* Y3RuIn3Sn2 in P-62m: r²SCAN states at the Fermi level 0.24 per eV per atom
* CaNiZn in Imma: r²SCAN states at the Fermi level 0.59 per eV per atom
* B3CrFe in Cmcm: r²SCAN states at the Fermi level 0.30 per eV per atom
* InO6RhSb in P-31c: r²SCAN states at the Fermi level 0.32 per eV per atom
* As2Hf3P2Ti in P3m1: r²SCAN states at the Fermi level 0.28 per eV per atom
* Ba2Cu2FeO6 in C2/m: r²SCAN+U states at the Fermi level 0.22 per eV per atom
* alpha-niobium hemicarbide in Pnma: r²SCAN states at the Fermi level 0.20 per eV per atom
* IrSn2 in Cmce: r²SCAN states at the Fermi level 0.28 per eV per atom
* GaIn3Te4 in I-42m: r²SCAN+rVV10 states at the Fermi level 0.032 per eV per atom
* Ba2Mg5In3 in Ibam: r²SCAN states at the Fermi level 0.56 per eV per atom
* La3CuAg2In3 in P-62m: r²SCAN states at the Fermi level 0.62 per eV per atom
* AgAuZn14 in Amm2: r²SCAN states at the Fermi level 0.19 per eV per atom
* MnFe2Ir in P4/mmm: r²SCAN states at the Fermi level 0.47 per eV per atom
* Rh6SnTc in P4/mmm: r²SCAN states at the Fermi level 0.65 per eV per atom
* Sc3Au2Ga3 in P-62m: r²SCAN states at the Fermi level 0.47 per eV per atom
* CaCuSn2 in Immm: r²SCAN states at the Fermi level 0.29 per eV per atom